[r2SCAN] trigonal Sn₂SrGe₂(112̄0) surface (P3̄m1, #164), 9.6 Å thick film: average nearest-neighbor distance = 2.843 angstrom, vertical distance between the film's topmost and bottommost nuclei = 7.318 angstrom, minimum distance between any two atoms = 2.728 angstrom
[r2SCAN] rhombohedral TlLuPo₂ (R3̄m, #166): hole effective mass (harmonic mean over directions) = 0.163 mₑ
[HISS] monoclinic CuRh₅(010) surface (C2/m, #12), 7.5 Å thick film: workfunction = 5.20 eV
[r2SCAN+SOC] monoclinic Zn₃CuPt (C2/c, #15) (remark: doubtful: it includes the strain energy of another functional's geometry): formation energy = -0.31 eV per atom
[r2SCAN] MgSc2Sn (P4/mmm), neutral Sn vacancy, 32-atom cell, from the pure elements: E_form = 3.75 eV
[r2SCAN] Ge5Si (P-1), Al substituting for Ge (site 5 of 5), 1 in 20: cell parameter a = 3.970 angstrom, length of lattice vector b = 6.910 angstrom, cell parameter along the c axis = 10.57 angstrom, mean distance between the dopant and its 4 nearest neighbours = 2.448 angstrom, atomic volume change ΔΩ/Ω0 = 0.443 %
[r2SCAN] rhombohedral Sn₂NaKCl₆ (R3, #146), neutral chlorine vacancy (site 2 of 2), 40-atom supercell, referenced to the pure elements (remark: doubtful: it includes the strain energy of another functional's geometry): E_form = 3.23 eV
[rVV10] ZrSe2I2 (C2/m), sheet, 1 layer: EA = 4.57 eV
[MS1] monoclinic Ni₂TiHf(010) surface (P2₁/m, #11), 7.9 Å thick film (remark: doubtful: it includes the strain energy of another functional's geometry): specific surface energy = 2.27 J m-2
[PBEsol] BaCaGa2Si2 (P63/mmc), neutral Ga vacancy, 36-atom cell: density of states within about 0.4 eV of the Fermi energy = 0.385 states/eV per atom
[r2SCAN+SOC] trigonal Sn₅Ge₂Si₅ (P3m1, #156): density of states within about 0.4 eV of the Fermi energy = 0.073 states/eV per atom
[r2SCAN] RbGeF2Cl (P21/m), neutral Ar interstitial, 40-atom cell, from the pure elements: E_form = 0.70 eV
[vdW-DF3-opt2] tetragonal CrTa₈ (I4/mmm, #139): density of states within about 0.2 eV of the Fermi energy = 1.297 states/eV per atom
[CHGNet 0.3.0 (machine-learned potential)] monoclinic Mg₈PSe₇ (Cm, #8), well-separated dopants: pair binding energy (negative = bound) = 0.024 eV
[HSE06] orthorhombic Zn₂HgMg₂Te₅ (Imm2, #44): cell parameter a = 7.800 angstrom, length of lattice vector b = 22.41 angstrom, cell parameter along the c axis = 4.488 angstrom
[PBEsol] ScYSb₂, (001) thin film, ≈8-Å-thick layer, film plane {110} in the underlying cubic frame, outermost Sb exchanged for P: average nearest-neighbor distance = 2.735 angstrom, geometric thickness (center to center of the outermost atoms) = 5.776 angstrom, substituent–host nearest-neighbor distance in the film = 2.588 angstrom
[r2SCAN] tetragonal AgRhTi₄ (P4/mmm, #123): formation energy = -0.35 eV per atom
[r2SCAN+SOC] orthorhombic Pt₂Mo (Immm, #71) (remark: doubtful: it includes the strain energy of another functional's geometry): formation energy = -0.37 eV per atom
[r2SCAN] tetragonal BiCuCaBaO₅ (P4mm, #99): cell parameter a = 4.004 angstrom, cell parameter along the c axis = 8.577 angstrom
[HSE12s] GaAlSe3, Sn substituting for Ga in a sheet, 1 in 6: EA = 5.41 eV
[r2SCAN+SOC] Pt2B (P63/mmc): density of states within about 0.4 eV of the Fermi energy = 0.480 states/eV per atom
[r2SCAN] Fe3Pt (P63/mmc), (0001) surface, 6.4 Å film: workfunction = 4.93 eV
[OFR2] Ta3Au (P4/mmm), neutral Ta-on-Au antisite, 32-atom cell, Ta-rich (remark: doubtful: it includes the strain energy of another functional's geometry): E_form = -0.11 eV
[r2SCAN] Pt3Al (Pm-3m), In substituting for Pt, 1 in 24: substitutional energy = -0.35 eV
[HSE12] In2Po5 (C2/m), sheet, 1 layer: EA = 3.45 eV
[PET-MAD-S 1.6 (machine-learned potential)] trigonal In₃AgPdIrY₃ (P3, #143), neutral indium vacancy, 27-atom supercell, referenced to the pure elements: E_form = 1.22 eV
[MS-B86bl] Cs4SSe (R-3m), Te substituting for S, 1 in 4 (remark: doubtful: it includes the strain energy of another functional's geometry): substitutional energy = -0.11 eV
[SOGGA11] CaLaSe2 (P4/mmm): density of states within about 0.4 eV of the Fermi energy = 0.340 states/eV per atom
[r2SCAN] tetragonal Cu₂NpGe₂ (I4/mmm, #139): density of states within about 0.2 eV of the Fermi energy = 0.847 states/eV per atom, spin polarization around the Fermi energy = 73.18 %, maximum spin magnetic moment on a single atom = 3.707 μB; vs measured: ordered moment 1.2 μB (ThCr2Si2 type, for Np)
[MACE-MPA-0 (machine-learned potential)] rhombohedral LaBiO₃ (R3c, #161): formation energy = -2.47 eV per atom
[HSE06] Ba2Cd2Sb3 (C2/m), In substituting for Cd (site 1 of 2), 1 in 8: computed largest Eg near the Fermi energy = 0.284 eV, computed highest occupied to lowest unoccupied eigenvalue gap = 0.000 eV
[optB88-vdW] Ir5Co4 (I4/mmm), (110) surface, 11.0 Å film (remark: not the ground state; doubtful): workfunction = 4.80 eV